Calculated properties

[r2SCAN] AlB2-type scandium diboride (11-22) [P6/mmm, No. 191]: surface energy = 2.72 J m⁻²